Computed values

first transition state in the aqueous oxidation of the Si-Si bond of SiH2(OH)-Si(SiH3)2GeH3 (a cluster model of SiGe) by HO2⁻, 3 further explicit waters, etchant at 1 mol/L, multistep oxidation; at this point: Si-O forms by ωB97M-V/SMD//B3LYP-D4 → Si-Si Wiberg bond order (bond to the leaving group) 0.90, intrinsic atomic orbital charge on the central Si 0.93 e, intrinsic atomic orbital charge on the leaving Si -0.18 e, Si-O Wiberg bond order (forming bond) 0.21
first intermediate in the aqueous cleavage of the Si-Si bond of SiF-Si across the dimer of a nine-atom cage cut from Si(100) and capped with H (a cluster model of silicon) by OH⁻, 3 further explicit waters, etchant at 1 mol/L, associative path; at this point: adduct by ωB97M-V/SMD//B3LYP-D4 → Si-Si Wiberg bond order (bond to the leaving group) 0.88, intrinsic atomic orbital charge on the central Si 0.81 e, intrinsic atomic orbital charge on the leaving Si -0.03 e, Si-O Wiberg bond order (new bond) 0.67
first intermediate in the aqueous cleavage of the Si-Si bond of Si(OH)3-SiH3 (a cluster model of silicon) by water, 2 further explicit waters, in pure water, associative path; at this point: adduct by ωB97M-V/SMD//B3LYP-D4 → Si-Si Wiberg bond order (bond to the leaving group) 0.85, intrinsic atomic orbital charge on the central Si 1.54 e, intrinsic atomic orbital charge on the leaving Si 0.23 e
first transition state in the aqueous cleavage of the Si-Si bond of Si(OH)3-SiH3 (a cluster model of silicon) by HF2⁻, 4 further explicit waters, etchant at 1 mol/L, associative path; at this point: Si-F forms by ωB97M-V/SMD//B3LYP-D4 → Si-Si Wiberg bond order (bond to the leaving group) 0.90, intrinsic atomic orbital charge on the central Si 1.51 e, intrinsic atomic orbital charge on the leaving Si 0.32 e, Si-F Wiberg bond order (forming bond) 0.23